formula, symmetry, system, method, remark, result
germanium, -, "complex formed by a fluorine interstitial and the vacancy (F_i–V_Ge), μ_tot(q = 0) = 1 μB, μ_tot(q = -1) = 2 μB", DFT (r2SCAN), the spin is unsure; depends on the cell's size; such energies were too low in their lab check, "Eem^vert (e⁻ capture, initial q = 0) 0.23 eV; vertical defect-to-conduction-band transition energy, initial charge -1 0.32 eV; Eem for hole capture at q = -1 (vertical, if radiative) 0.13 eV; E_opt (vertical), hole photoionization to the valence band from charge 0 0.22 eV"
HZO, "Pc, monoclinic", "oxygen monovacancy (VO), O position, neighbour shell 2 Hf + 2 Zr averaging 2.19 Å, spin moment 1 μB at q = -1, 0 μB at q = -2", DFT (r2SCAN), one charge would lose its carrier to a band; the host also self-traps holes; such energies were too low in their lab check, "Eem for hole capture at q = -2 (vertical, if radiative) 3.80 eV"
baddeleyite-type hafnium oxide, -, "complex formed by an oxygen monovacancy and substitutional zirconium on the hafnium site (VO–ZrHf), O site type: 3 × Hf at mean 2.08 Å, spin polarization 0 μB at q = +2 and 1 μB at q = +1", hybrid DFT (HSE06), such energies were too low in their lab check, "Eem^vert (e⁻ capture, initial q = +2) 0.92 eV; vertical defect-to-conduction-band transition energy, initial charge +1 3.34 eV"
beta-silicon nitride, -, "substitutional arsenic on the silicon site (AsSi), N↑ − N↓ equivalent to 1 μB at q = 0 and 0 μB at q = -1, higher-lying local minimum at q = 0", hybrid DFT (HSE06), it has rearranged away from the named sites; one charge is never the lowest (negative U); such energies were too low in their lab check, "Eem^vert (e⁻ capture, initial q = 0) 3.09 eV; vertical defect-to-conduction-band transition energy, initial charge -1 4.92 eV; Eem for hole capture at q = -1 (vertical, if radiative) 0.84 eV; E_opt (vertical), hole photoionization to the valence band from charge 0 2.67 eV"
gallium nitride, -, "substitutional tungsten on the gallium site (WGa), μ_tot(q = +2) = 1 μB, μ_tot(q = +1) = 2 μB", hybrid DFT (HSE06), such energies were too low in their lab check, "Eem^vert (e⁻ capture, initial q = +2) 0.68 eV; vertical defect-to-conduction-band transition energy, initial charge +1 1.94 eV; Eem for hole capture at q = +1 (vertical, if radiative) 1.27 eV; E_opt (vertical), hole photoionization to the valence band from charge +2 2.54 eV"
4H-silicon carbide, -, "complex formed by a silicon monovacancy and substitutional oxygen on the carbon site (VSi–OC), on a hexagonal C lattice site and a quasi-cubic Si lattice site, total spin moment 2 μB in the 0 charge state and 1 μB in the -1 charge state", HISS, such values missed their lab check, "Eem^vert (e⁻ capture, initial q = 0) 0.97 eV; vertical defect-to-conduction-band transition energy, initial charge -1 1.78 eV; Eem for hole capture at q = -1 (vertical, if radiative) 1.90 eV; E_opt (vertical), hole photoionization to the valence band from charge 0 2.72 eV"
low quartz (silica), -, "complex formed by a hydrogen interstitial and substitutional hafnium on the silicon site (H_i–Hf_Si), μ_tot(q = +1) = 0 μB, μ_tot(q = 0) = 1 μB", DD-r2SCAN, one charge is never the lowest (negative U); such values missed their lab check, "Eem^vert (e⁻ capture, initial q = +1) 1.46 eV; vertical defect-to-conduction-band transition energy, initial charge 0 5.05 eV; Eem for hole capture at q = 0 (vertical, if radiative) 5.53 eV; E_opt (vertical), hole photoionization to the valence band from charge +1 9.12 eV"
beta-Ga2O3, C2/m, "vacancy of Ga, on the Ga site with 4 O neighbours at a mean 1.84 Å, net spin 2 μB at charge -1 and 1 μB at charge -2, in a metastable form at charge -2", DD-r2SCAN, one charge is never the lowest (negative U); the host also self-traps holes; such values missed their lab check, "Eem for hole capture at q = -2 (vertical, if radiative) 1.71 eV; E_opt (vertical), hole photoionization to the valence band from charge -1 4.44 eV"
silicon, -, "complex formed by a lithium interstitial and the vacancy (Li_i–V_Si), μ_tot(q = 0) = 3 μB, μ_tot(q = -1) = 2 μB", hybrid DFT (HSE06), the spin is unsure; such energies were too low in their lab check, "Eem^vert (e⁻ capture, initial q = 0) 0.27 eV; vertical defect-to-conduction-band transition energy, initial charge -1 0.62 eV; Eem for hole capture at q = -1 (vertical, if radiative) 0.52 eV; E_opt (vertical), hole photoionization to the valence band from charge 0 0.87 eV"
m-zirconia, -, "substitutional rhenium on the zirconium site (ReZr), μ_tot(q = +2) = 1 μB, μ_tot(q = +1) = 2 μB", hybrid DFT (HSE06), the host also self-traps holes; such energies were too low in their lab check, "Eem for hole capture at q = +1 (vertical, if radiative) 1.05 eV; E_opt (vertical), hole photoionization to the valence band from charge +2 3.04 eV"
zinc blende SiGe, "F-43m, cubic", "complex formed by a silicon monovacancy and substitutional boron on the germanium site (VSi–BGe), ordered compound, not a random alloy, M_tot(q = -1) = 2 μB, M_tot(q = -2) = 1 μB", hybrid DFT (HSE06), the spin is unsure; the pair isn't bound at some charges; such energies were too low in their lab check, "Eem^vert (e⁻ capture, initial q = -1) 0.07 eV; vertical defect-to-conduction-band transition energy, initial charge -2 0.40 eV; Eem for hole capture at q = -2 (vertical, if radiative) 0.70 eV; E_opt (vertical), hole photoionization to the valence band from charge -1 1.02 eV"
hexagonal lanthanum oxide, "P-3m1, trigonal", "substitutional aluminum on the lanthanum site (AlLa), μ_tot(q = +1) = 1 μB, μ_tot(q = 0) = 0 μB", DD-r2SCAN, the host also self-traps holes; such values missed their lab check, "Eem for hole capture at q = 0 (vertical, if radiative) 0.17 eV; E_opt (vertical), hole photoionization to the valence band from charge +1 2.47 eV"
IGZO, "P2/m, monoclinic", "substitutional nitrogen on the oxygen site (NO), cation-ordered model, O sublattice site surrounded by 2 Ga + 2 Zn at 2.03 Å on average, spin moment 2 μB at charge +1 and 1 μB at charge 0, higher-energy local minimum at charge +1", hybrid DFT (HSE06), one charge is never the lowest (negative U); such energies were too low in their lab check, "Eem^vert (e⁻ capture, initial q = +1) 1.87 eV; E_opt (vertical), hole photoionization to the valence band from charge +1 1.15 eV"
aluminum arsenide, -, "substitutional cobalt on the aluminum site (CoAl), μ_tot(q = 0) = 2 μB, μ_tot(q = -1) = 3 μB", HISS, such values missed their lab check, "Eem^vert (e⁻ capture, initial q = 0) 1.89 eV; E_opt (vertical), hole photoionization to the valence band from charge 0 0.49 eV"
hafnium silicate, "I4_1/amd, tetragonal", "hydrogen interstitial (H_i), μ_tot(q = 0) = 1 μB, μ_tot(q = -1) = 0 μB", DD-r2SCAN, one charge is never the lowest (negative U); such values missed their lab check, "Eem^vert (e⁻ capture, initial q = 0) 1.53 eV; vertical defect-to-conduction-band transition energy, initial charge -1 6.51 eV; Eem for hole capture at q = -1 (vertical, if radiative) 2.07 eV; E_opt (vertical), hole photoionization to the valence band from charge 0 7.06 eV"
carbon, "Fd-3m, cubic", "aluminum at a substitutional site (AlC), μ_tot(q = 0) = 1 μB, μ_tot(q = -1) = 0 μB", DFT (r2SCAN), such energies were too low in their lab check, "Eem^vert (e⁻ capture, initial q = 0) 3.69 eV; vertical defect-to-conduction-band transition energy, initial charge -1 3.83 eV; Eem for hole capture at q = -1 (vertical, if radiative) 0.53 eV; E_opt (vertical), hole photoionization to the valence band from charge 0 0.67 eV"
indium phosphide, -, "substitutional lithium on the indium site (LiIn), μ_tot(q = -1) = 1 μB, μ_tot(q = -2) = 0 μB", HISS, such values missed their lab check, "Eem^vert (e⁻ capture, initial q = -1) 0.66 eV; E_opt (vertical), hole photoionization to the valence band from charge -1 1.07 eV"